Computed values

We ran DFT (r2SCAN) on a (101̄) slab of Co₃Al₂Si₃ (space group P1̄, triclinic) (outermost layer CoAl, subsurface Si) and found that its vacuum work function is 4.5 eV.
We ran DFT (r2SCAN) on a (110) slab of GaCrNbO₆ (space group P4₂nm, tetragonal) (outermost layer 3 O, subsurface Ga₂Cr₂Nb₂O₆) and found that its half the trace of the surface stress tensor (tensile positive) is 1.5 N/m.
We ran DFT (r2SCAN) on a single arsenic impurity atom in Chevrel-phase SrMo₆S₈ (remark: it replaces S; with a chemical potential of -1.55 eV for the replaced atom) and found that its E_sol relative to the pure solute element is -0.02 eV.
When Va_{Sm} in beta-RbSmMo₂O₈ is calculated with r²SCAN with HSE06 band edges (remark: further charges may be stable), the number of unpaired electrons outside 4f shells in charge state +1 is 0.00, the number of unpaired electrons outside 4f shells in charge state 0 is 1, the number of unpaired electrons outside 4f shells in charge state -1 is 0.00, the number of unpaired electrons outside 4f shells in charge state -2 is 1 and the number of unpaired electrons outside 4f shells in charge state -3 is 0.00.
We ran DFT (r2SCAN) on a (101̄1) slab of Mg₄PdPt₂Ag (space group R3̄m, rhombohedral) (outermost layer a half layer of Ag, subsurface Mg) and found that its vacuum work function is 3.8 eV.
When a (010) slab of Ag₂VO(P₂O₇) (space group P2₁/c, monoclinic) (outermost layer O, subsurface Ag) is calculated with r²SCAN+U, the outward relaxation of surface O atoms relative to the slab center is -0.05 Å.
We ran DFT (r2SCAN) on a (101̄1) slab of SrIr₂P₂ (space group P3₂21, trigonal) (outermost layer P, subsurface Ir, from the bulk band edges) and found that its valence band maximum below the vacuum level is 4.2 eV.
We ran DFT (r2SCAN) on a neutral B vacancy in Nb3B4 (space group Immm) (site 4i at 0 0 0.44, B-rich) and found that its defect formation energy is 1.5 eV.